crystal	case	method	remark	result
amorphous In-Ga-Zn-O (In:Ga:Zn = 1:4:1)	O atom (bonded to 3 Ga; 3.18 Å from the defect) at interstitial H (charge +1; as a hydroxyl; nearest metals Ga at 2.4 Å, Ga at 2.4 Å, Ga at 2.8 Å, Zn at 2.9 Å and Ga at 3.0 Å)	HSE06 on r2SCAN geometries	such values missed their lab check; a learned potential made the glass	quadrupole coupling C_Q of ¹⁷O 5.56 MHz
amorphous Ga-Zn oxide (Ga:Zn = 5:1)	O atom (neighbours Ga at 1.82 Å (which has 4 O), Ga at 1.89 Å (5 O), Zn at 2.02 Å (4 O); 2.53 Å from the defect) at an O vacancy holding one H (charge +1; as H on metal; the missing O was bonded to 2 Ga and 1 Zn; nearest metals Ga at 1.8 Å, Ga at 2.2 Å, Zn at 2.4 Å, Ga at 2.9 Å and Ga at 3.1 Å)	LAK on r2SCAN geometries	such values missed their lab check; a learned potential made the glass	quadrupole coupling C_Q of ¹⁷O 4.72 MHz; field-gradient asymmetry η 0.68
a-InZnO (In:Zn = 1:1)	O atom (bonded to 2 In and 2 Zn; 3.82 Å from the defect) at interstitial H (charge +1; as a hydroxyl; nearest metals Zn at 2.5 Å, Zn at 2.5 Å, In at 2.6 Å, Zn at 2.9 Å and Zn at 2.9 Å)	HSE06 on r2SCAN geometries	such values missed their lab check; a learned potential made the glass	quadrupole coupling C_Q of ¹⁷O 2.08 MHz
amorphous Ga-Zn oxide (Ga:Zn = 2:1)	O atom (neighbours Ga at 1.84 Å (which has 4 O), Ga at 1.87 Å (4 O), Zn at 2.06 Å (2 O); 3.32 Å from the defect) at an O vacancy (charge 0; the missing O was bonded to 2 Ga and 2 Zn; nearest metals Zn at 1.6 Å, Zn at 1.6 Å, Ga at 1.9 Å, Ga at 2.5 Å and Ga at 3.5 Å)	LAK on r2SCAN geometries	such values missed their lab check; a learned potential made the glass	quadrupole coupling C_Q of ¹⁷O 5.21 MHz; field-gradient asymmetry η 0.85
a-GaZnO (Ga:Zn = 1:2)	O atom (bonded to 4 Zn at 1.95 to 2.00 Å), defect-free, quenched sample 5	r²SCAN	such values missed their lab check; a learned potential made the glass	quadrupole coupling C_Q of ¹⁷O -1.28 MHz; field-gradient asymmetry η 0.85
amorphous In-Ga-Zn-O (In:Ga:Zn = 2:1:3)	O atom (bonded to 2 In and 2 Zn; 3.86 Å from the defect) at two interstitial H from a split H2 (charge 0; as one H on metal and a hydroxyl; the metals nearest to either H are Zn at 1.7 Å, Zn at 1.8 Å, Zn at 2.2 Å, In at 2.6 Å and In at 2.8 Å)	HSE06 on r2SCAN geometries	such values missed their lab check; a learned potential made the glass	quadrupole coupling C_Q of ¹⁷O -2.28 MHz
amorphous In-Ga-Zn-O (In:Ga:Zn = 1:1:2)	O atom (bonded to 2 In, 1 Ga and 1 Zn at 1.91 to 2.17 Å), defect-free, quenched sample 7	r²SCAN	such values missed their lab check; a learned potential made the glass	quadrupole coupling C_Q of ¹⁷O -1.02 MHz; field-gradient asymmetry η 0.53
amorphous In-Ga-Zn oxide (In:Ga:Zn = 2:3:1)	O atom (of a hydroxyl; neighbours Ga at 1.87 Å (which has 4 O), In at 2.19 Å (6 O); H at 0.989 Å; 0.99 Å from the defect) at interstitial H (charge -1; as a hydroxyl; nearest metals Ga at 2.5 Å, In at 2.7 Å, In at 2.8 Å, In at 3.0 Å and Ga at 3.0 Å)	LAK on r2SCAN geometries	such values missed their lab check; a learned potential made the glass; it may ionize in a larger cell; metals trap two of the electrons, and in HSE06 such forms are almost never as stable as charge +1	quadrupole coupling C_Q of ¹⁷O -5.45 MHz; field-gradient asymmetry η 0.80
amorphous In-Ga-Zn-O (In:Ga:Zn = 3:2:1)	O atom (bonded to 3 In and 1 Zn; 2.82 Å from the defect) at interstitial H (charge -1; as a hydroxyl; nearest metals Ga at 2.5 Å, In at 2.7 Å, In at 2.9 Å, In at 2.9 Å and In at 3.0 Å)	r²SCAN	such values missed their lab check; a learned potential made the glass; it may ionize in a larger cell; metals trap two of the electrons, and in HSE06 such forms are almost never as stable as charge +1; includes a lasting rearrangement of the glass	quadrupole coupling C_Q of ¹⁷O -2.69 MHz; field-gradient asymmetry η 0.67
amorphous In-Ga-Zn-O (In:Ga:Zn = 1:2:1)	O atom (bonded to 1 In and 2 Ga at 1.87 to 2.19 Å), defect-free, quenched sample 5	HSE06 on r2SCAN geometries	such values missed their lab check; a learned potential made the glass	quadrupole coupling C_Q of ¹⁷O 5.95 MHz
a-InGaO (In:Ga = 1:2)	O atom (bonded to 3 In and 1 Ga; 3.74 Å from the defect) at an O vacancy (charge +2; the missing O was bonded to 2 In and 1 Ga; nearest metals Ga at 2.2 Å, In at 2.5 Å, Ga at 2.5 Å, In at 2.9 Å and In at 3.5 Å)	LAK on r2SCAN geometries	such values missed their lab check; a learned potential made the glass; the sign means little, as η is near 1	quadrupole coupling C_Q of ¹⁷O 2.09 MHz
amorphous In-Ga-Zn-O (In:Ga:Zn = 1:3:6)	O atom (bonded to 2 Ga and 2 Zn; 3.44 Å from the defect) at an O vacancy (charge 0; the missing O was bonded to 1 Ga and 3 Zn; nearest metals Ga at 1.6 Å, Zn at 1.7 Å, Zn at 1.8 Å, Zn at 2.7 Å and Zn at 3.0 Å)	r²SCAN	such values missed their lab check; a learned potential made the glass	quadrupole coupling C_Q of ¹⁷O 2.09 MHz; field-gradient asymmetry η 0.38
a-InGaO (In:Ga = 1:5)	O atom (bonded to 2 In and 1 Ga; 2.74 Å from the defect) at an O vacancy holding two H (charge 0; as two H on metals; the missing O was bonded to 1 In and 2 Ga; nearest metals Ga at 1.6 Å, Ga at 2.1 Å, In at 2.4 Å, Ga at 3.2 Å and Ga at 3.6 Å)	HSE06 on r2SCAN geometries	such values missed their lab check; a learned potential made the glass	quadrupole coupling C_Q of ¹⁷O 4.68 MHz
InGaZnO4 (amorphous)	O atom (bonded to 2 In, 1 Ga and 1 Zn; 3.46 Å from the defect) at an O vacancy (charge +2; the missing O was bonded to 1 In, 1 Ga and 2 Zn; nearest metals Zn at 1.9 Å, Ga at 2.0 Å, Zn at 2.4 Å, In at 2.5 Å and Ga at 3.2 Å)	LAK on r2SCAN geometries	such values missed their lab check; a learned potential made the glass	quadrupole coupling C_Q of ¹⁷O -1.37 MHz
a-GaZnO (Ga:Zn = 1:5)	O atom (bonded to 1 Ga and 3 Zn; 3.94 Å from the defect) at interstitial H (charge -1; as a hydroxyl; nearest metals Zn at 2.3 Å, Zn at 2.3 Å, Ga at 2.4 Å, Zn at 2.4 Å and Zn at 2.6 Å)	HSE06 on r2SCAN geometries	such values missed their lab check; a learned potential made the glass; it may ionize in a larger cell; metals trap two of the electrons, and in HSE06 such forms are almost never as stable as charge +1	quadrupole coupling C_Q of ¹⁷O -2.81 MHz
amorphous In-Ga-Zn-O (In:Ga:Zn = 4:2:3)	O atom (bonded to 2 In and 2 Zn; 3.55 Å from the defect) at an O vacancy holding two H (charge 0; as two H on metals; the missing O was bonded to 1 In, 1 Ga and 2 Zn; nearest metals Ga at 1.6 Å, Zn at 1.9 Å, In at 2.5 Å, Zn at 2.7 Å and Zn at 3.4 Å)	r²SCAN	such values missed their lab check; a learned potential made the glass	quadrupole coupling C_Q of ¹⁷O 1.97 MHz; field-gradient asymmetry η 0.88
Ga2O3 (amorphous)	O atom (bonded to 3 Ga at 1.81 to 1.91 Å), defect-free, quenched sample 8	HSE06 on r2SCAN geometries	such values missed their lab check; a learned potential made the glass	quadrupole coupling C_Q of ¹⁷O 6.25 MHz
a-InGaO (In:Ga = 1:1)	O atom (bonded to 1 In and 2 Ga; 3.41 Å from the defect) at interstitial H (charge -1; as H on metal; nearest metals Ga at 1.5 Å, Ga at 2.6 Å, Ga at 2.9 Å, In at 2.9 Å and Ga at 3.0 Å)	HSE06 on r2SCAN geometries	such values missed their lab check; a learned potential made the glass; usually not the lowest form at this charge; includes a lasting rearrangement of the glass	quadrupole coupling C_Q of ¹⁷O 4.93 MHz
amorphous In-Ga-Zn oxide (In:Ga:Zn = 3:1:2)	O atom (bonded to 2 In and 1 Ga; 3.32 Å from the defect) at an O vacancy (charge 0; the missing O was bonded to 2 In, 1 Ga and 1 Zn; nearest metals In at 1.7 Å, Ga at 1.8 Å, In at 2.7 Å, Zn at 2.7 Å and Ga at 3.6 Å)	LAK on r2SCAN geometries	such values missed their lab check; a learned potential made the glass	quadrupole coupling C_Q of ¹⁷O 4.03 MHz
amorphous In-Ga-Zn-O (In:Ga:Zn = 1:1:4)	O atom (bonded to 1 Ga and 2 Zn; 3.17 Å from the defect) at an O vacancy holding one H (charge -1; as H on metal; the missing O was bonded to 2 Ga and 2 Zn; nearest metals Zn at 1.3 Å, Ga at 1.9 Å, Ga at 2.4 Å, Zn at 2.5 Å and Zn at 2.9 Å)	HSE06 on r2SCAN geometries	such values missed their lab check; a learned potential made the glass; metals trap two of the electrons, and in HSE06 such forms are almost never as stable as charge +1	quadrupole coupling C_Q of ¹⁷O 5.64 MHz
a-InGaO (In:Ga = 3:1)	O atom (bonded to 2 In and 1 Ga; 3.75 Å from the defect) at interstitial H (charge -1; as H on metal; nearest metals Ga at 1.6 Å, Ga at 2.9 Å, In at 2.9 Å, In at 3.0 Å and Ga at 3.2 Å)	LAK on r2SCAN geometries	such values missed their lab check; a learned potential made the glass; usually not the lowest form at this charge	quadrupole coupling C_Q of ¹⁷O 5.36 MHz
amorphous In-Ga-Zn-O (In:Ga:Zn = 1:3:2)	O atom (bonded to 1 In, 1 Ga and 1 Zn; 3.18 Å from the defect) at an O vacancy (charge 0; the missing O was bonded to 1 In, 2 Ga and 1 Zn; nearest metals In at 1.6 Å, Ga at 2.0 Å, Zn at 2.1 Å, Ga at 2.2 Å and Zn at 3.6 Å)	LAK on r2SCAN geometries	such values missed their lab check; a learned potential made the glass	quadrupole coupling C_Q of ¹⁷O 4.22 MHz
a-InZnO (In:Zn = 1:5)	O atom (bonded to 4 Zn; 3.06 Å from the defect) at an O vacancy holding one H (charge +1; as H on metal; the missing O was bonded to 1 In and 3 Zn; nearest metals In at 2.0 Å, Zn at 2.1 Å, Zn at 2.3 Å, Zn at 3.1 Å and Zn at 3.2 Å)	HSE06 on r2SCAN geometries	such values missed their lab check; a learned potential made the glass	quadrupole coupling C_Q of ¹⁷O 1.80 MHz
amorphous In-Ga-Zn-O (In:Ga:Zn = 5:1:6)	O atom (bonded to 1 In and 3 Zn; 2.74 Å from the defect) at an O vacancy with one H 3.3 Å away (charge -1; as H on metal; the missing O was bonded to 2 In and 2 Zn; the metals nearest to the vacant site are In at 1.6 Å, Zn at 1.8 Å, Zn at 2.0 Å, Zn at 2.3 Å and Zn at 3.6 Å)	r²SCAN	such values missed their lab check; a learned potential made the glass; it may ionize in a larger cell; metals trap two of the electrons, and in HSE06 such forms are almost never as stable as charge +1	quadrupole coupling C_Q of ¹⁷O -4.72 MHz; field-gradient asymmetry η 0.59